DFT results

Q: What does dielectric-dependent range-separated hybrid r2SCAN give for vanadium on W's site in free-standing monolayer 2H-WS2 (remark: such values missed their lab check)?
A: The (-1/0) charge transition level above the VBM is 1.05 eV, the (-1/0) charge transition level below the CBM is 1.88 eV and the ε(0/-1) − E$_{vac}$ is -5.38 eV.

Q: What does rev-vdW-DF2 give for the reaction Si2H6* → 2 SiH3* on Si-terminated tetragonal MoSi2(112) (remark: DFT didn't follow the whole path)?
A: The breaking Si–Si bond length in the transition state is 2.58 Å, the absolute value of the transition-state imaginary frequency, frozen slab is 172 cm⁻¹, the net adsorbate charge at the transition state from Bader analysis is 0.05 e and the zero-point energy correction to the forward activation energy is -0.03 eV.

Q: What does DFT-r2SCAN give for YCuIn (P-62m) (r2SCAN structure)?
A: The (ρ₀λ)_a, constant mean free path is 37.8 ×10⁻¹⁶ Ω m², the c-axis ρ₀λ figure of merit in the constant-mean-free-path approximation is 9.86 ×10⁻¹⁶ Ω m² and the ρλ (constant λ, from direction-averaged σ) is 19.4 ×10⁻¹⁶ Ω m².

Task: estimate the r2SCAN + Landauer transport result for the Σ39 (752)[-111] symmetric tilt grain boundary in fcc Rh (remark: this method missed its lab check; may not be converged).
Answer: areal resistance 0.443 fΩ m², 1 − T̄ (T̄ = mean electron transmission probability) 50.6 % and area-normalised Landauer conductance, G/A 1.142 ×10¹⁵ S/m²

Q: What does DFT-r2SCAN give for nickel impurity atoms dissolved in Mo (molybdenum) (Im-3m) (remark: this method missed its lab check on differences between solutes)?
A: The equilibrium activation energy for diffusion by the vacancy mechanism, relative to its most stable site is 4.04 eV.

Task: estimate the DFT-PBEsol result for wurtzite AlN alloyed with Li and Ta at 16.7% and 16.7% of the cation sites, respectively (zero stress, one Al$_{32}$Li$_{8}$Ta$_{8}$N$_{48}$ special quasirandom structure (SQS), single-domain) (remark: not checked against measurements; functionals disagree widely).
Answer: piezoelectric stress coefficient e$_{33}$ 4.28 C/m2

Q: What does rev-vdW-DF2 give for Cu in place of one Al atom 2.5 Å below the Al/Sc-terminated Al3Sc(111) surface?
A: The height of the copper atom over the uppermost atoms of the pristine surface is -2.54 Å, the Δr(Cu) relative to the lattice site is 0.04 Å, the d$_{min}$(Cu–Al) is 2.80 Å, the d$_{min}$(Cu–Sc) is 2.87 Å, the net charge on copper (Bader partitioning) is -0.89 e and the maximum host-atom displacement is 0.10 Å.

Task: estimate the ωB97M-V//ωB97X-D3(BJ) result for the Br-loss channel forming SiCl$_{3}$⁻ in DEA to gaseous SiCl$_{3}$Br (remark: not checked against measurements).
Answer: 0 K thermochemical threshold energy 0.88 eV

Q: What does DFT-r2SCAN give for one additional F atom incorporated in an amorphous W$_{2}$N matrix (in one cell, at the highest saddle of the easiest endless path, with nearby atoms W 2.07, N 2.24, N 2.27, N 2.35, W 2.49 Å away) (remark: a learned potential made the glass)?
A: The imaginary vibrational frequency of F in the fixed host (lowest of three modes) is 178 cm⁻¹, the frozen-host F vibrational frequency ν$_{2}$ (second of three in ascending order) is 337 cm⁻¹ and the frequency of the highest of three localized F vibrations with the host held fixed is 476 cm⁻¹.

Task: estimate the DFT-r2SCAN result for C$_{O}$ in beta-gallium sesquioxide (O site with Ga coordination number 3 and average bond distance 1.87 Å, supercell moment 0 μB for charge 0, 1 μB for charge -1) (remark: such energies were too low in their lab check).
Answer: vertical photoionisation energy for electron release from charge state -1 1.84 eV

Task: estimate the rev-vdW-DF2 result for the band of the antisymmetric N-H stretch of hydrogen-bonded NH2 bonded to Si (one mode per cell) at the reacting site after the step Mo(CO)6 → Mo(CO)5* + CO on β-Si$_{3}$N$_{4}$(0001) with 6.0 NH$_{2}$/nm² and 6.0 NH/nm² (cell area 1.5 nm²) (remark: the product may have lower forms).
Answer: mean bond distance of the stretching bonds 1.020 Å

Task: estimate the harmonic transition-state theory on RPBE//rev-vdW-DF2 result for the reaction NbH3(cyclo[CCHCHCHCH])(Cp)* → NbH3(Cp)* + cyclo[CCHCHCHCH]* on Si-terminated NbSi2(10-12) (remark: the surface itself rearranges).
Answer: log10 of the backward rate constant in site⁻¹ s⁻¹ at 300 °C and unit coverages -1.6

Task: estimate the RPBE//r2SCAN+rVV10 result for the reaction CH3* + H* → CH4(g) (recombinative desorption) at two bonded surface atoms (Ga-CH3 and As-H) on otherwise clean (110)-oriented Al$_{0.5}$Ga$_{0.5}$As surface (1.36 nm² surface cell) (remark: not checked against measurements; one random arrangement of the alloy).
Answer: energy of reaction to the separated products -0.70 eV, reaction energy with products still adsorbed -0.56 eV and energy needed to release the adsorbed product into the gas phase -0.14 eV

Q: What does DFT-PBEsol give for Cr-doped tetragonal (P42/nmc) Hf$_{0.5}$Zr$_{0.5}$O$_{2}$ with Cr on 18.8% of cation sites and compensating vacancies on 4.69% of O sites (fully relaxed, single Hf$_{13}$Zr$_{13}$Cr$_{6}$O$_{61}$ SQS) (remark: not checked against measurements; the tetragonal cell is distorted, and is tetragonal only on average)?
A: The calculated VBM–CBM gap (counting any defect levels) is 0.44 eV.

Q: What does ωB97M-V//ωB97X-D3(BJ) give for gaseous CS (name: carbon monosulfide)?
A: The weight of C-centered 2p orbitals in the vertical-ionization hole orbital is 48 %, the weight of C-centered 2s orbitals in the vertical-ionization hole orbital is 35 %, the weight of S-centered 3p orbitals in the vertical-ionization hole orbital is 11 %, the portion of the vertically ionised orbital falling outside the shells occupied in the free atoms is 5 % and the RMS radius of the orbital vacated by vertical ionization is 1.2 Å.

Q: What does rev-vdW-DF2//r2SCAN+rVV10 give for the reaction Hf(C2H5)3* + Cl* + C2H6(g) → Hf(C2H5)4* + HCl(g) at a top Hf atom (originally bonded to 4 O and 3 Cl) on chlorine-terminated m-HfO$_{2}$(-111) with a Cl surface density of 9.2 nm⁻² (1.31 nm² surface cell) (remark: not checked against measurements; includes the strain of a crowded layer; may include a rearrangement of the surface)?
A: The reaction energy of the ligand's uptake is 2.68 eV.